Calculated properties

r2SCAN+rVV10 run on dicobalt hexacarbonyl tert-butylacetylene adsorbed on fluorinated bixbyite Y2O3(111), with 3.1 bridging F per nm², coverage 0.52 per nm², intact (remark: a bond of the surface opens) finished: d_min(Co_ads-Y_surf) = 3.38 Å, d_min(C_ads-Y_surf) = 2.73 Å, d_min(O_ads-Y_surf) = 2.36 Å, d_min(C_ads-O_surf) = 1.26 Å, largest change in C-O bond length on adsorption = 0.199 Å, largest change in Co-C bond length on adsorption = 0.153 Å